First-principles data

| compound | case | functional | remark | result |
|---|---|---|---|---|
| OH-terminated amorphous SiO₂ (4.1 OH nm⁻²) | band of the bend of CH bonded to two C and Ru (mixed with the C-C stretch of CH bonded to two C and Ru; the 2nd highest in wavenumber of 3 such; 3 modes per cell) at the reacting site before the step O-H* + O-Ru(EtCp)* → (O)2Ru* + EtCpH (earlier: Ru(EtCp)(dmpd) binds at O-H and loses dmpd as Hdmpd; dmpd = 2,4-dimethylpentadienyl), 1.5 nm² cell | rev-vdW-DF2 | not checked against measurements; one small patch, and a learned potential made the glass | IR band intensity per simulation cell (electric field along the surface normal) 27 km/mol |
| O/Mo(110) (2×1), 0.5 ML in threefold hollow sites | band of the in-plane vibration of H bonded to three Mo (mixed with the up-and-down vibration of H bonded to three Mo; the higher in wavenumber of 2 such; one mode per cell) at the reacting site after the step H2S → SH* + H* (H2S dissociates at a bond to H), 1.1 nm² cell | rev-vdW-DF2 | not checked against measurements; the product may have lower forms | IR band intensity per simulation cell (electric field along the surface normal) 0.6 km/mol |
| adsorbate-free Ru(0001) | band of the antisymmetric C-H stretch of CH2 bonded to N and Ru (one mode per cell) at the reacting site after the step NMe2* → MeN=CH2* + H* (earlier: NMe2 is adsorbed alone), 1.0 nm² cell | rev-vdW-DF2 | not checked against measurements; the product may have lower forms | IR band intensity per simulation cell (electric field along the surface normal) 0.0 km/mol |
| β-Si3N4(0001) with 6.0 NH2 and 6.0 NH per nm² | band of the antisymmetric N-H stretch of weakly hydrogen-bonded NH2 bonded to Si (one mode per cell) at the reacting site before the step N-HfCl(NH2)2* + NH3 → N-Hf(NH2)3* + HCl (earlier: HfCl4 binds at N-H and loses Cl as HCl, then NH3 replaces the grafted group's Cl with NH2, releasing HCl (twice)), 1.5 nm² cell | DFT (PBEsol) | not checked against measurements | IR band intensity per simulation cell (electric field along the surface normal) 6.7 km/mol |
| Ir(111), with a quarter layer of O in fcc hollows (2×2) | band of the antisymmetric deformation of CH3 bonded to Pt (6 modes per cell) at the reacting site after the step Pt(MeCp)Me3 → C9H15Pt* + H* (Pt(MeCp)Me3 dissociates at a C-H bond of the ring's methyl), 1.0 nm² cell | rev-vdW-DF2 | not checked against measurements; the product may have lower forms | IR band intensity per simulation cell (electric field along the surface normal) 7.0 km/mol |
| otherwise H-covered Si(110) | band of the antisymmetric deformation of GeH3 bonded to Ge (2 modes per cell) at the reacting site after the step Ge2H6(g) → Ge2H5* + H* (at two bonded surface atoms (bare Si and bare Si)), 1.3 nm² cell | DFT (PBEsol) | not checked against measurements; the product may have lower forms | IR band intensity per simulation cell (electric field along the surface normal) 18 km/mol |
| amorphous InGaZnO4 with 6.9 OH per nm² | band of the O-H stretch of OH bonded to Ga (2 modes per cell) at the reacting site before the step O-H* + O-AlCl2* → (O)2AlCl* + HCl (earlier: AlCl3 monomer binds at O-H and loses Cl as HCl), 1.2 nm² cell | rev-vdW-DF2 | not checked against measurements; one small patch, and a learned potential made the glass; other bonds also changed, which the equation doesn't show | IR band intensity per simulation cell (electric field along the surface normal) 18 km/mol |
| adsorbate-free (-111) face of monoclinic-phase HfO₂ | band of the rock of CH3 bonded to N (mixed with the antisymmetric N-C stretch of CH3 bonded to N; the lower in wavenumber of 2 such; 3 modes per cell) at the reacting site after the step SiMe3(NMe2) → SiMe3* + NMe2*, 1.3 nm² cell | DFT (PBEsol) | not checked against measurements; the product may have lower forms; rough, from few k-points | IIR per cell (in-plane, x + y) 79 km/mol |
| (0001)-oriented α-Al₂O₃ with a hydroxylated surface (15.3 bridging OH sites/nm²) | band of the bend of OH bonded to two Al (the higher in wavenumber of 2 such; one mode per cell) at the reacting site after the step O-H* + Ru(EtCp)2 → O-Ru(EtCp)* + EtCpH, 1.4 nm² cell | DFT (PBEsol) | not checked against measurements; the product may have lower forms; less sure, as it couples to atoms that were held; rough, from few k-points | IIR per cell (in-plane, x + y) 290 km/mol |